Task: estimate the DFT-PBEsol result for the non-close-packed step running along [11$\bar{2}$] on the (111) surface of Pt [Fm$\bar{3}$m] (obtained from the unreconstructed stepped (243) surface with single-layer steps and 8.3 Å terraces).
Answer: drop in ledge energy per repeat length on geometry optimization 436 meV, excess broken bonds over the flat terrace per repeat unit of the step edge (bond length ≤ 3.32 Å) 4, period along the step edge 4.80 Å and ledge height 2.26 Å

Task: estimate the DFT-PBEsol result for the non-close-packed step running along [11$\bar{2}$] on the (111) surface of Ni [Fm$\bar{3}$m] (obtained from the unreconstructed stepped (354) surface with single-layer steps and 9.8 Å terraces).
Answer: drop in ledge energy per repeat length on geometry optimization 103 meV, excess broken bonds over the flat terrace per repeat unit of the step edge (bond length ≤ 2.94 Å) 4, period along the step edge 4.24 Å and ledge height 2.00 Å